Sn2PbBaS4 (space group C2/m); PBEsol; lowest zone-center optical phonon frequency (negative if imaginary) 49.10 cm^-1
Sb2SeTe2 (space group R3m), nanosheet, thickness of 2 layers; PET-OMAD-S+D3(BJ) (machine-learned potential); cleavage energy Ecl 0.8 J/m²
W3NbTeS3Se4, nanosheet; r2SCAN (remark: doubtful); work function 5.7 eV
MoPAs (space group Cm), neutral Mo interstitial, 36-atom cell, from the pure elements; r2SCAN (remark: doubtful: it includes the strain energy of another functional's geometry); energy of formation 3.6 eV
GeSiN2O (100) surface (space group P21), film 9.7 angstroms in thickness; MACE-MPA-0 (machine-learned potential); γ_surf 1.6 J/m²
In3Te4 (space group R-3m), nanosheet, 1-layer; LDA; cleavage energy Ecl 0.3 J/m²
ZrSeTe (space group P3m1), nanosheet, thickness of 3 layers; LDA (VWN); calculated energy band gap 0.0 eV
In5Ag2, (001)-oriented film, approximately 7 Å thick, {210} in cubic notation; r2SCAN; work function 4.3 eV
ordered AlP0.75As0.25 (space group Pm), neutral vacancy on the aluminum sublattice (site 8 of 8), 32-atom simulation cell; PBEsol (remark: doubtful); net spin magnetisation per cell 0.254 Bohr magnetons; highest spin moment of any atom 0.031 Bohr magnetons
MnS (space group R-3m), neutral S vacancy, 28-atom cell, Mn-rich; PET-OMat-S (machine-learned potential) (remark: doubtful); energy of formation 1.6 eV
wurtzite GaN (space group P63mc), (10-10) surface, 5.5 Å film; PBEsol; ionization energy 5.8 eV [experiment: GaN (P63mc): ionisation energy 7.5 eV (p-type; sum of electron affinity and band gap)]
ZnCdSeTe (space group R3m), neutral antisite selenium on the tellurium sublattice, 28-atom simulation cell; PBE0@PBE; calculated maximum gap around the Fermi energy 2.273 eV; calculated highest occupied to lowest unoccupied eigenvalue gap 2.273 eV
AlGa2N3 (11-20) surface (space group P3m1), film 8.0 angstroms in thickness; WC (remark: doubtful: it includes the strain energy of another functional's geometry); γ_surf 2.2 J/m²
GaAl2In3P3As3 (010) surface (space group Cm), film 6.1 angstroms in thickness; PBEsol; calculated minimum direct energy gap 0.666 eV
IrZr2 (101) surface (space group I4/mcm), film 4.3 angstroms in thickness; PBEsol; γ_surf 1.9 J/m²
Mo2SSe3 (space group P3m1), neutral Mo vacancy (next to 6 Se), 24-atom cell, from the pure elements; LDA (remark: doubtful: it includes the strain energy of another functional's geometry); energy of formation 5.2 eV
ordered In0.5Sc0.5N (space group P3m1), neutral antisite indium on the scandium sublattice, relative to the pure elements, supercell of 36 atoms; SevenNet-l3i5 (machine-learned potential); energy of formation 3.5 eV
Al3Ga2P3As2 (100) surface (space group Imm2), film 4.0 angstroms in thickness; PBE0@PBE; E_vac − E_CBM 3.1 eV
Te8Se (100) surface (space group C2), film 11.1 angstroms in thickness; HSE06@PBE; ionization energy 5.0 eV
Ni3TiY4O12 (space group P-1); PBE; calculated energy band gap 0.0 eV
AlBiS3 (space group P3m1), nanosheet, thickness of 2 layers; HSEsol (remark: doubtful); ionization energy 4.5 eV
PtMn3 (0001) surface (space group P63/mmc), film 5.9 angstroms in thickness; LDA (remark: doubtful); DOS at the Fermi level 1.540 states/eV per atom
PbSnSeTe (space group R3m), (11-20) surface, 8.7 Å film; revPBE; calculated minimum direct energy gap 0.868 eV
Ni4Pt3Fe2Mn3 (space group Pm); r2SCAN (remark: not the ground state; doubtful: it includes the strain energy of another functional's geometry); mixing energy relative to Fe5Pt3Ni4 and Mn5Pt3Ni4 in the Pm structure 39.15 meV atom⁻¹
beta-NbNO (001) surface, film 5.1 angstroms in thickness; PBE; E_vac − E_CBM 5.1 eV
Bi2Li9Sb (space group Immm); r2SCAN+D3(BJ); ΔEf -0.7 eV per atom
orthorhombic HfSrO3 (001) surface (space group Pnma), film 5.7 angstroms in thickness; PBEsol; γ_surf 1.2 J/m²
TaTiSr2O6 (space group P4/mmm), bismuth-on-strontium substitution, 12.5% Bi-doped; r2SCAN; lattice parameter a 3.997 Å; c-axis length 7.976 Å; mean dopant–neighbour distance over the 12 closest atoms 2.820 Å; ΔV/V (per-atom volumes) 0.701 %
CuTa3 (space group Pm-3m); PW91; calculated energy band gap 0.0 eV
GaInCdO4 (space group Imma), neutral antisite cadmium on the indium sublattice, relative to the pure elements, supercell of 28 atoms; PBE; energy of formation 2.8 eV
GaAlCu2O4 (space group P-3m1), neutral antisite gallium on the copper sublattice, relative to the pure elements, supercell of 32 atoms; PBE (remark: doubtful: it includes the strain energy of another functional's geometry); energy of formation 0.5 eV
Fe3Mn (010) surface (space group Cmmm), film 4.0 angstroms in thickness; r2SCAN; average DOS within approximately ±0.2 eV of the Fermi level 1.326 states/eV per atom; degree of spin polarisation around EF -42.16 %; highest spin moment of any atom 2.911 Bohr magnetons